Simulation summary

At the DD-RSH-CAM level, RbK2TlBr4 (P2/m, No. 10) shows a calculated bandgap energy of 6.20 eV.

According to HSEsol, CaAgZnSi2 (I-4m2, No. 119) (+1.5% equibiaxial strain in (001)) has a calculated bandgap energy of 0.00 eV.

According to TM, AlVW (P3m1, No. 156) has a calculated bandgap energy of 0.00 eV.

At the B1WC level, InAuI2 (C2/m, No. 12) (+0.5% uniaxial strain parallel to [100]) shows a calculated bandgap energy of 1.11 eV.

At the OFR2 level, K2SO3 (P-3m1, No. 164) shows a calculated bandgap energy of 4.96 eV.

At the DFT-HSE06 level, HfAsSb (P4/nmm, No. 129) shows a calculated bandgap energy of 0.00 eV.

According to DFT-HSE06, TaVWRu (P4mm, No. 99) (-4.5% uniaxial strain parallel to [110]) has a calculated bandgap energy of 0.00 eV.

According to TASK, GaAl6BN8 (F-43m) (at 6 GPa) has a calculated bandgap energy of 4.52 eV.

According to HLE17, β-HfMo2O8 (C2/c) has a calculated bandgap energy of 3.04 eV.

At the DFT-r2SCAN level, Zn5S3SeTe (R3m, No. 160) shows a calculated bandgap energy of 0.75 eV.

According to DFT-HSE06, Sr2CuS3 (Immm, No. 71) (fixed Ba2CuS3 cell) has a calculated bandgap energy of 0.00 eV.

At the DFT-r2SCAN level, FeCoB (Ima2, No. 46) shows a calculated bandgap energy of 0.00 eV.

According to DFT-r2SCAN, Au5Sn (R32, No. 155) (P = 20 GPa) has a calculated bandgap energy of 0.00 eV. In the lab, Au5Sn (R32) at ambient pressure shows a band gap of 0 eV (a metal, no gap).

According to DFT-HSE06, Sc2GaAl2N5 (R3m, No. 160) has a calculated bandgap energy of 1.80 eV.

At the DFT-PBEsol level, TaW3 (Immm, No. 71) shows a calculated bandgap energy of 0.00 eV.

According to DFT-HSE06, Al2AsP (R3m, No. 160) has a calculated bandgap energy of 2.03 eV.

According to M11-L, Ca2AuP (Fm-3m, No. 225) has a calculated bandgap energy of 0.61 eV.

At the HISS level, CuAgTe4O10 (P-1, No. 2) shows a calculated bandgap energy of 2.12 eV.

At the DFT-HSE06 level, BaAgBiSe3 (P21/m, No. 11) shows a calculated bandgap energy of 1.52 eV.

According to DFT-HSE06, CsLiMgO2 (C2/m, No. 12) has a calculated bandgap energy of 5.07 eV.

According to HSEsol, TaSi5C4Ge2 (P3m1, No. 156) has a calculated bandgap energy of 0.00 eV.

According to DFT-PBEsol, Rh2PtInB (P4/mmm, No. 123) has a calculated bandgap energy of 0.00 eV.

According to DFT-HSE06, CdZrZn2 (P4/mmm) has a calculated bandgap energy of 0.00 eV.

According to DFT-HSE06, NaIrSeS (Cm, No. 8) has a calculated bandgap energy of 1.94 eV.